Simulation summary

amorphous indium zinc oxide with an atomic In:Zn ratio of 2:1, In atom (bonded to 5 O at 2.03 to 2.24 Å), defect-free, quenched sample 6 / DFT-r2SCAN (remark: such values missed their lab check, which had only other elements; a learned potential made the glass) / quadrupole coupling C_Q of ¹¹⁵In -268 MHz / field-gradient asymmetry η 0.65
4H-SiC in P63mc, B on C's site next to Ge on Si's site, 4H polytype, charge +1, spin 1, on the hexagonal site of Si and the quasi-cubic site of C, about C1 symmetry, nucleus: C with 4 Si at 1.88 to 1.90 Å, 3.04 Å from the atom with the most spin / DFT-HSE06 (remark: the ground state is unsure) / isotropic ¹³C hyperfine coupling a 5.91 MHz / axial ¹³C hyperfine coupling b (A∥ = a + 2b) 4.02 MHz / net spin on the atom (in its Voronoi cell) 0.084 electrons / net s spin on the atom (in its PAW sphere) 0.003 electrons / net p spin on the atom (in its PAW sphere) 0.051 electrons
zinc-blende gallium antimonide in F-43m, oxygen on the antimony site, net spin 1 μB at charge 0 and 0 μB at charge -1, in a metastable form at charge -1 / DFT-r2SCAN (remark: one charge is never the lowest (negative U)) / mass-weighted displacement ΔQ between the charge states (0/-1) 4.60 amu^½ Å / largest displacement of an atom between the charge states (0/-1) 0.45 Å
Pd/Hf(0001) (single adatom, B step, triangular microfacet) / RPBE (remark: the same calculation in r2SCAN+rVV10 missed its lab check on barriers; the program warned about an electronic state) / hopping barrier along the step's foot 0.141 eV / barrier for descending the step by a hop, from its upper edge 1.225 eV / Ehrlich-Schwoebel barrier by a hop (descent saddle less terrace saddle) 0.975 eV
MoOI3* → MoI3* + O* on the Si-terminated Mo5Si3(110) surface / optB88-vdW//rev-vdW-DF2 (remark: the same calculation in rev-vdW-DF2 missed its lab check) / activation barrier from the adsorbed reactant 0.18 eV
hydroxylated monoclinic HfO2(-111), with 2.3 terminal OH and 2.3 bridging OH per nm², those unreacted O-H bonds that were held in place (4 per cell) around the step O-H* + SiMe2(NMe2)2 → O-SiMe2(NMe2)* + HNMe2, 1.3 nm² cell / finite-field PBEsol (remark: not checked against measurements; each bond is taken as a local mode) / summed infrared intensity of their stretches (before the step, field normal to the surface) 104 km/mol
amorphous mixed oxide of indium, gallium and zinc in the atomic proportions 1:3:6, Ga atom (bonded to 4 O; 2.75 Å from the defect) at interstitial H (charge -1; as H on metal; nearest metals Zn at 1.7 Å, Ga at 1.9 Å, Ga at 2.8 Å, In at 2.8 Å and Zn at 2.9 Å) / LAK on r2SCAN geometries (remark: such values missed their lab check; a learned potential made the glass; usually not the lowest form at this charge) / quadrupole coupling C_Q of ⁷¹Ga 21.0 MHz
gaseous Zr(OMe)4(NCMe), name: (acetonitrile)tetramethoxozirconium / ωB97X-D3(BJ) / largest O-Zr-O angle 116 degrees
clean (001) face of TiSi2 in the C54 structure, surface Ti atom (bonded to 7 Si, and to N of the adsorbate; 0.2 Å above the adsorbate-free surface's top heavy atom) beside intact adsorbed ZrCp(NMe2)3, coverage 0.64 per nm² / r2SCAN ΔSCF on r2SCAN+rVV10 geometries (remark: its lab check passed, but had no case like this; the thin slab distorts; the surface is metastable, as it has a lower form; at best metastable, as a reacted form is lower) / core-level Ti 2p3/2 binding-energy shift (relative to the substrate's own line) 0.78 eV / initial-state part of the Ti 2p3/2 shift (relative to the substrate's own line) 1.14 eV / final-state (screening) part of the Ti 2p3/2 shift (relative to the substrate's own line) -0.36 eV
reaction Rh(acac)(cod)* → Rh(acac)* + cod* on Rh(211) precovered with 7.3 CO per nm², 1.78 nm² cell, acac: acetylacetonate, cod: 1,5-cyclooctadiene / r2SCAN+rVV10//rev-vdW-DF2 (remark: the same calculation in rev-vdW-DF2 missed its lab check on clean surfaces' barriers; the clean surface was searched harder than the layer; DFT didn't follow the whole path; the slab's lower magnetic state isn't used; it binds differently on the clean surface) / energy of the transition state less that on the clean surface, both relative to the gas 3.63 eV
interstitial O atom in the vicinity of the a-Al2O3/a-InGa3Zn2O8 interface, 4.4 Å into the amorphous InGa3Zn2O8 from interface 1, bonded to 1 In + 2 O at charge +2, bonded to 1 Ga + 1 In + 1 Zn at charge -2 / TASK (remark: one site in one model; the defect moves or rebonds away from this site; its depth differs with its charge; the same calculation in HSE06 missed its lab check) / effective correlation energy U (charge 0) 0.80 eV / effective correlation energy U (charge -1) -0.31 eV
amorphous Al2O3 with 7.2 OH per nm², band of the bend of OH bonded to two Al (the 3rd highest in wavenumber of 3 such; one mode per cell) at the reacting site before the step O-H* + HfCl4 → O-HfCl3* + HCl, 1.1 nm² cell / rev-vdW-DF2 (remark: such values missed their lab check in r2SCAN+rVV10; one small patch, and a learned potential made the glass; other bonds also changed, which the equation doesn't show; less sure, as it couples to atoms that were held) / harmonic wavenumber 695 cm-1
the gas-phase ion-pair formation e⁻ + TiH(vinyl)3 → Ti(vinyl)3⁺ + H⁻ + e⁻ / PBE0-D3(BJ)//ωB97X-D3(BJ) (remark: not checked against measurements) / thermochemical threshold energy at 0 K 7.97 eV
PbZr0.5Ti0.5O3(001) thin-film capacitor (polar tetragonal P4mm phase) with Rh-terminated RhAl(001) electrodes at zero bias (short circuit), 17 cation planes thick, ending in (Zr,Ti)O2, ordered alloy, CsCl-type RhAl strained to fit the film, abrupt single-domain model / r2SCAN+rVV10 (remark: this method missed its lab check; the electrode is strained by up to 5.2%; carriers spilled into the film in r2SCAN+rVV10, so barriers and fields reflect a pinned band edge, not the interface; includes any change in the interface's bonding) / change in the electron barrier on polarization switching (pointing away from the electrode minus toward it) 1.47 eV / effective screening length 0.091 Å
Cu (fcc) sigma-7 (321)[-111] symmetric tilt grain boundary with Ru solute, substituting for Cu 1.1 Å from the boundary plane, one solute atom per 0.96 nm² / DFT-r2SCAN (remark: this method missed its lab check) / segregation energy from a substitutional site in bulk Cu (negative if bound) 0.13 eV
diamond cubic silicon in Fd-3m, platinum at an interstitial site, net spin 1 μB at charge +1 and 0 μB at charge 0 / HISS (remark: from an extrapolated curve; such barriers missed their lab check, and real ones can be far lower) / Marcus capture barrier (electron capture at charge +1) 1.92 eV / classical capture barrier from the configuration-coordinate curves (hole capture at charge 0) 0.00 eV / Marcus capture barrier (hole capture at charge 0) 0.00 eV
wurtzite AlN in P63mc, Zn on Al's site next to a vacancy of N, charge -2, atom: Zn with 3 N at 2.07 to 2.20 Å and 1 Al at 2.62 Å, part of the defect / DFT-r2SCAN (remark: leaves out electrons in basins with no nucleus) / Bader charge of Zn (ground state) 0.44 e
HfO2 on In3GaZn2O8 (both amorphous), O atom (bonded to 1 Zn at 1.98 Å and 2 Hf at 2.02 to 2.04 Å; 2.2 Å from the defect's centre; 1.5 Å into the amorphous HfO2 from the interface) at an O vacancy with added NH (charge +2; 0.4 Å into the amorphous In3GaZn2O8 from the interface) in a stack / PBEsol ΔSCF on HSE06 geometries (remark: atoms' shifts narrowly missed their lab check; one small model of the interface; includes a wider rearrangement of the stack; the passivant doesn't stay bonded at the defect; a lower structure may be missing) / core-level O 1s binding-energy shift (relative to the mean line inside the amorphous HfO2 without the defect) -0.18 eV / initial-state part of the O 1s shift (relative to the mean line inside the amorphous HfO2 without the defect) -0.16 eV / final-state (screening) part of the O 1s shift (relative to the mean line inside the amorphous HfO2 without the defect) -0.02 eV
the gas-phase reaction YCl3(NCMe) → YCl3 + MeCN, NCMe: acetonitrile / a collision-limit estimate on r2SCAN-D4//PBE0-D3(BJ) (remark: not checked against measurements) / log10 of an upper bound on the high-pressure rate constant in s⁻¹ (200 °C) 2.6
OH⁻ attack on a NbO(OH)2-ONbO(OH)2 cluster representing Nb2O5 with Nb–O bond rupture in aqueous medium, 3 further explicit waters, etchant at 1 mol/L, hydrolysis / ωB97M-V/SMD//B3LYP-D4 (remark: this method missed its lab check; rough, as its top isn't a saddle; the metal has fewer neighbors than in many solids, so may react far more easily than its film; the metal may hold too few waters; ωB97M-V's barriers on metals are below measured ones; forms with a further bridge, which can be much lower, were left out) / gas-phase electronic part of the Gibbs energy barrier at 25 °C 46.1 kJ/mol / continuum solvation part of the Gibbs energy barrier at 25 °C -10.0 kJ/mol / zero-point part of the Gibbs energy barrier at 25 °C -7.8 kJ/mol / thermal enthalpy part of the Gibbs energy barrier at 25 °C 2.2 kJ/mol / entropic (-TΔS) part of the Gibbs energy barrier at 25 °C -5.6 kJ/mol
beryllia in P63mc, wurtzite structure, in tension along [2-1-10], other stresses relaxed / DFT-r2SCAN / strain energy (at 15% tensile strain) 141.1 meV/atom / strain energy (at 17.5% tensile strain) 181.4 meV/atom / strain energy (at 20% tensile strain) 223.6 meV/atom
reaction Mo(CH2CHCH2)Cp(CO)2* → Mo(cyclo[CCHCHCHCH])(CH2CHCH2)(CO)2* + H* on Mo(321) precovered with 1.8 (Cp) per nm², 1.67 nm² cell / harmonic transition-state theory on RPBE//rev-vdW-DF2 (remark: may be too fast, as any rise to the separated fragments isn't counted) / log10 of the reaction probability per collision from the gas (300 °C, if the layer doesn't block it) -4.1
Ti(OiPr)4 adsorbed on fluorinated bixbyite In2O3(111), with 3.4 bridging F per nm², coverage 0.56 per nm², intact / ωB97M-V//r2SCAN+rVV10 (remark: not checked against measurements; a bond of the surface opens) / adsorption energy (negative if bound) -2.97 eV
α-quartz SiO2(10-10) with 7.6 vicinal silanols per 100 Å², etch step (*O)3SiF + HF(g) + NH3(g) → (*O)2SiF2 + *OH + NH3(g) (HF breaking the Si-O back bond, with NH3 as the proton's relay), 1.31 nm² cell / RPBE//r2SCAN+rVV10 (remark: not checked against measurements; a proton is already shared or passed in the adsorbed state; the reference surface relaxed to a lower form) / co-adsorption energy of both molecules before reaction (negative if bound) -1.26 eV
OH-terminated amorphous Ta2O5 (4.7 OH nm⁻²), C atom (in C2H3O2; bonded to 3 H and C) of reacted acetic acid (split into C2H3O2 (on Ta) and H (on O)), coverage 0.79 per nm² / HSE06 ΔSCF on r2SCAN+rVV10 geometries (remark: not checked against measurements; one small patch, and a learned potential made the glass; the surface is metastable, as it has a lower form; other products may be lower) / core-level C 1s binding-energy shift (relative to C bonded to 3 H and C in gaseous AcOH) -2.03 eV
Co(CO)3(NO)* on Al/Co-terminated CoAl(110) precovered with 2.2 CH3CH(CH2)CH3/nm², 0.91 nm² cell / RPBE//rev-vdW-DF2 (remark: the same calculation in rev-vdW-DF2 missed its lab check on clean surfaces; an adsorbed state may be short-lived; it may split as it lands) / adsorption energy (negative if bound) -0.75 eV
a single Zn adatom at a B step (with a triangular microfacet) of Ag(111) / r2SCAN+rVV10 / distance to the nearest Ag atom (at the step's foot) 2.58 Å / Bader charge (at the step's foot) 0.21 e / magnitude of its Hirshfeld spin moment (at the step's foot) 0.00 μB
α-quartz germanium oxide, titanium on the germanium site, net spin 1 μB at charge +1 and 0 μB at charge 0 / HISS (remark: the same atoms are lower as another defect) / mass-weighted displacement ΔQ between the charge states (+1/0) 2.67 amu^½ Å / largest displacement of an atom between the charge states (+1/0) 0.19 Å
Rh at the Mo(001)/TiN(001) coincidence interface, one solute atom per 0.79 nm², matched at 8:9 surface cells, rotated by 45°, TiN strained by -0.7% and -0.7% / RPBE (remark: the same calculation in r2SCAN missed its lab check; an idealized interface, with no sites tried inside the TiN) / Rice-Wang change in the work of separation per solute atom (negative if embrittling) (solute on the TiN fracture surface) 3.61 eV
reaction H2* → 2 H* on Cl-precovered (9.9 nm⁻²), Si-terminated CoSi2(111), 1.12 nm² cell / r2SCAN+rVV10//rev-vdW-DF2 (remark: the same calculation in rev-vdW-DF2 missed its lab check on clean surfaces' barriers; the layer has a lower arrangement that the search missed; the barrier may be too high, as the path starts above the reactants' lowest state; the surface itself rearranges; counts from the reactant's rearranged layer; the top may be too high, as its layer is in a higher form than the reactant's; may include a further rebuilding of the surface; DFT didn't follow the whole path) / energy of the transition state relative to the gas-phase reactant 1.58 eV
gas-phase ligand exchange between WO2(CH3)Cl and Al(CH3)3 to form WO2(CH3)2 and Al(CH3)2Cl / r2SCAN-D4//ωB97X-D3(BJ) (remark: not checked against measurements) / reaction enthalpy at 298 K -31.9 kJ/mol
aqueous-phase scission of the zinc–selenium bond in Zn(OH)(H2O)2-SeH (a molecular model for ZnSe) by HCl, 3 further explicit waters, etchant at 1 mol/L, its parts already together, a path on which the metal first binds the new group / r2SCAN-D4/SMD//B3LYP-D4 (remark: this method missed its lab check; includes the metal's uptake of water; the metal may hold too few waters) / Gibbs energy of the reactant complex relative to the separated reactants (25 °C) -61.1 kJ/mol / Gibbs energy of the first transition state relative to the separated reactants (Zn-Cl forms, 25 °C) -42.4 kJ/mol / Gibbs energy of the intermediate relative to the separated reactants (with the bond whole and a new group other than water on the metal, 25 °C) -76.7 kJ/mol / Gibbs energy of the second transition state relative to the separated reactants (Zn-Se breaks, 25 °C) -21.0 kJ/mol / Gibbs energy of the product complex relative to the separated reactants (25 °C) -33.9 kJ/mol